Simulation summary

compound	case	method	remark	result
dissociation of adsorbed AlH₃ into AlH₂* and H* on Al-terminated Ni₂Al₃(101̄1)	-	harmonic transition-state theory on rev-vdW-DF2	this method missed its lab check on barriers	log10 k_fwd (s⁻¹) at 200 °C 9.8; log10 k_fwd (s⁻¹) at 300 °C 10.5; log10 k_fwd (s⁻¹) at 400 °C 11.1; log₁₀(k_−1/s⁻¹), reverse step, per site with θ = 1 for each reacting adsorbate, T = 300 °C 9.9; reactive sticking coefficient at 300 °C (log10) 0.0
Co(PF₃)₂(a) → Co(PF₃)(a) + PF₃(a), CoSi₂(110), Co/Si termination	-	harmonic transition-state theory on r2SCAN+rVV10//rev-vdW-DF2	the same calculation in rev-vdW-DF2 missed its lab check on barriers	log10 k_fwd (s⁻¹) at 200 °C 8.2; log10 k_fwd (s⁻¹) at 300 °C 9.0; log10 k_fwd (s⁻¹) at 400 °C 9.6; log₁₀(k_−1/s⁻¹), reverse step, per site with θ = 1 for each reacting adsorbate, T = 300 °C -7.2
H₂* + Cl* → HCl* + H* on Mo(321) (7.2 Cl/nm² precoverage)	in-plane cell area 1.11 nm²	harmonic transition-state theory on rev-vdW-DF2	this method missed its lab check on clean surfaces' barriers; the barrier may be too high, as the path starts above the reactants' lowest state	common logarithm of the rate constant of the forward reaction in s⁻¹ per site, at 200 °C and unit coverages -4.0; common logarithm of the rate constant of the forward reaction in s⁻¹ per site, at 300 °C and unit coverages -1.1; common logarithm of the rate constant of the forward reaction in s⁻¹ per site, at 400 °C and unit coverages 0.9; log₁₀(k_−1/s⁻¹), reverse step, per site with θ = 1 for each reacting adsorbate, T = 300 °C 7.0
the reaction CH3C* → CH3* + C* on Ir(100)	-	harmonic transition-state theory on optB88-vdW//rev-vdW-DF2	the same calculation in rev-vdW-DF2 missed its lab check on barriers	log10 k_fwd (s⁻¹) at 200 °C -2.5; log10 k_fwd (s⁻¹) at 300 °C 0.2; log10 k_fwd (s⁻¹) at 400 °C 2.0; log₁₀(k_−1/s⁻¹), reverse step, per site with θ = 1 for each reacting adsorbate, T = 300 °C 3.9
reaction Al(hfac)(CH3)2* → Al(CH3)2* + hfac* on Al/Cu-terminated θ-CuAl2(101)	hfac: hexafluoroacetylacetonate	harmonic transition-state theory on RPBE//rev-vdW-DF2	no saddle, and the path may rise further; the reactant is unbound in this method, so this means little	log10 k_fwd (s⁻¹) at 200 °C 7.7; log10 k_fwd (s⁻¹) at 300 °C 9.1; log10 k_fwd (s⁻¹) at 400 °C 10.1
reaction Ni(CH2CHCH2)(Cp)* → Ni(Cp)* + CH2CHCH2* on Al/Ni-terminated NiAl(110) precovered with 5.3 CH3 per nm²	in-plane cell area 0.94 nm²	harmonic transition-state theory on optB88-vdW//rev-vdW-DF2	the same calculation in rev-vdW-DF2 missed its lab check on clean surfaces' barriers; DFT didn't follow the whole path; may be too fast, as any rise to the separated fragments isn't counted	log10 k_fwd (s⁻¹) at 200 °C 1.4; log10 k_fwd (s⁻¹) at 300 °C 3.4; log10 k_fwd (s⁻¹) at 400 °C 4.8; common logarithm of the reaction probability per surface collision from the gas phase at 300 °C, layer blocking not included -6.5
elementary step CH₃CH(CH₃)OH* ⟶ CH₃C(CH₃)OH* + H* on a Ru(0001) surface precovered with 2,4-dimethylpentadienyl (C7H11) at 1.3 nm⁻²	1.59 nm² cell, dmpd: 2,4-dimethylpentadienyl	harmonic transition-state theory on r2SCAN+rVV10//rev-vdW-DF2	the same calculation in rev-vdW-DF2 missed its lab check on clean surfaces' barriers; may be too fast, as any rise to the separated fragments isn't counted	log10 k_fwd (s⁻¹) at 200 °C 5.4; log10 k_fwd (s⁻¹) at 300 °C 6.6; log10 k_fwd (s⁻¹) at 400 °C 7.4
Si₂Cl₆(ad) → SiCl₂SiCl₃(ad) + Cl(ad) on NiSi(111) (Ni/Si-terminated) with dmap precoverage 1.9 nm⁻²	1.54 nm² cell, dmap: 1-dimethylamino-2-propoxide	harmonic transition-state theory on r2SCAN+rVV10//rev-vdW-DF2	the same calculation in rev-vdW-DF2 missed its lab check on clean surfaces' barriers; the layer has a lower arrangement that the search missed; the saddle is mainly another motion than the bond's breaking; may be too fast, as any rise to the separated fragments isn't counted	log10 k_fwd (s⁻¹) at 200 °C 6.5; log10 k_fwd (s⁻¹) at 300 °C 7.4; log10 k_fwd (s⁻¹) at 400 °C 8.1; common logarithm of the reaction probability per surface collision from the gas phase at 300 °C, layer blocking not included -5.0
reaction TiBr* + H* → Ti* + HBr* on Si/Ti-terminated C54-TiSi2(131) (axes a < b < c)	-	harmonic transition-state theory on optB88-vdW//rev-vdW-DF2	the same calculation in rev-vdW-DF2 missed its lab check on barriers; no saddle, and the path may rise further	common logarithm of the rate constant of the forward reaction in s⁻¹ per site, at 200 °C and unit coverages -11.0; common logarithm of the rate constant of the forward reaction in s⁻¹ per site, at 300 °C and unit coverages -6.5; common logarithm of the rate constant of the forward reaction in s⁻¹ per site, at 400 °C and unit coverages -3.4
Ta(CH₃O)₂(NH₂)* decomposition to Ta(CH₃O)₂* and NH₂* over the N-terminated (101̄1) facet of epsilon-TaN	-	harmonic transition-state theory on optB88-vdW//rev-vdW-DF2	the same calculation in rev-vdW-DF2 missed its lab check on barriers	log10 k_fwd (s⁻¹) at 200 °C 8.1; log10 k_fwd (s⁻¹) at 300 °C 9.2; log10 k_fwd (s⁻¹) at 400 °C 9.9; log₁₀(k_−1/s⁻¹), reverse step, per site with θ = 1 for each reacting adsorbate, T = 300 °C 4.3
the reaction Rh(hfac)* + H* → Rh* + Hhfac* on Rh(100)	Hhfac: hexafluoroacetylacetone (enol), hfac: hexafluoroacetylacetonate	harmonic transition-state theory on RPBE//rev-vdW-DF2	a bond is so stretched that an adsorbate may be little more than its pieces	common logarithm of the rate constant of the forward reaction in s⁻¹ per site, at 200 °C and unit coverages 1.2; common logarithm of the rate constant of the forward reaction in s⁻¹ per site, at 300 °C and unit coverages 3.4; common logarithm of the rate constant of the forward reaction in s⁻¹ per site, at 400 °C and unit coverages 4.9
the reaction Al(C2H5)3* → Al(C2H5)2* + C2H5* on Al-terminated RuAl(100) precovered with 2.5 (EtCp) per nm²	1.61 nm² cell	harmonic transition-state theory on optB88-vdW//rev-vdW-DF2	the same calculation in rev-vdW-DF2 missed its lab check on clean surfaces' barriers; the barrier may be far too high, as the path may not begin at the reactant's lowest pose; the layer rearranges into a higher form than its reference, and a lower one may exist; the search may have missed a lower arrangement of the layer; no saddle, and the path may rise further; may be too fast, as any rise to the separated fragments isn't counted	log10 k_fwd (s⁻¹) at 200 °C 1.0; log10 k_fwd (s⁻¹) at 300 °C 2.7; log10 k_fwd (s⁻¹) at 400 °C 4.0
the reaction cyclo[CH2CH2CH2CH2CH2CH2]* → cyclo[CH2CH2CH2CH2CH2CH]* + H* on Mo/Si-terminated tetragonal MoSi2(110)	-	harmonic transition-state theory on RPBE//rev-vdW-DF2	the reactant is unbound in this method, so this means little	log10 k_fwd (s⁻¹) at 200 °C 1.5; log10 k_fwd (s⁻¹) at 300 °C 3.5; log10 k_fwd (s⁻¹) at 400 °C 4.9
the reaction AlClI3* → AlI3* + Cl* on Al/Cu-terminated η2-CuAl(001) (axes b < c < a)	-	harmonic transition-state theory on RPBE//rev-vdW-DF2	-	log10 k_fwd (s⁻¹) at 200 °C 12.5; log10 k_fwd (s⁻¹) at 300 °C 12.5; log10 k_fwd (s⁻¹) at 400 °C 12.5; log₁₀(k_−1/s⁻¹), reverse step, per site with θ = 1 for each reacting adsorbate, T = 300 °C 9.5
reaction MoH2(Cp)* → MoH2* + (Cp)* on Si-terminated Mo5Si3(110)	-	harmonic transition-state theory on r2SCAN+rVV10//rev-vdW-DF2	the same calculation in rev-vdW-DF2 missed its lab check on barriers; the saddle has no imaginary mode on a rigid slab; the barrier may be far too high, as the path may not begin at the reactant's lowest pose	log10 k_fwd (s⁻¹) at 200 °C -14.1; log10 k_fwd (s⁻¹) at 300 °C -9.4; log10 k_fwd (s⁻¹) at 400 °C -6.0; log₁₀(k_−1/s⁻¹), reverse step, per site with θ = 1 for each reacting adsorbate, T = 300 °C 10.5
Al(N(CH₃)₂)I* ⟶ Al(N(CH₃)₂)* + I* over the Al termination of D023-type ZrAl₃(110)	-	harmonic transition-state theory on RPBE//rev-vdW-DF2	-	log10 k_fwd (s⁻¹) at 200 °C 8.2; log10 k_fwd (s⁻¹) at 300 °C 9.0; log10 k_fwd (s⁻¹) at 400 °C 9.5; log₁₀(k_−1/s⁻¹), reverse step, per site with θ = 1 for each reacting adsorbate, T = 300 °C 11.3